Simulation summary

Task: estimate the r2SCAN meta-GGA result for Ge on Si's site next to S on C's site in 4H-SiC [P63mc] (on the hexagonal site of C and the hexagonal site of Si, net spin 1 μB at charge +1 and 0 μB at charge 0) (remark: the pair isn't bound at some charges; this method missed its lab check).
Answer: E(+1/0) - E_VBM 2.36 eV and E_CBM - E(+1/0) 0.25 eV

Task: estimate the DD-RSH-CAM result for Bi on Nb's site in ferroelectric LiNbO3 [R3c] (remark: spin-orbit coupling matters here, and is left out).
Answer: E(0/-2) - E_VBM 3.65 eV and E_CBM - E(0/-2) 2.54 eV

Task: estimate the DD-r2SCAN result for interstitial Cu in α-Al2O3 [R-3c] (net spin 0 μB at charge +1 and 1 μB at charge 0) (remark: one charge is never the lowest (negative U)).
Answer: E(+1/0) - E_VBM 8.89 eV and E_CBM - E(+1/0) 1.26 eV

Task: estimate the HSE06 hybrid DFT result for a substitutional Zn impurity at the In site in bixbyite In2O3 [#206] (In site surrounded by 6 O atoms averaging 2.19 Å away, m_tot(q = +1) = 2 μB, m_tot(q = 0) = 1 μB) (remark: the same atoms are lower as another defect).
Answer: E(+1/0) - E_VBM 0.53 eV and E_CBM - E(+1/0) 2.08 eV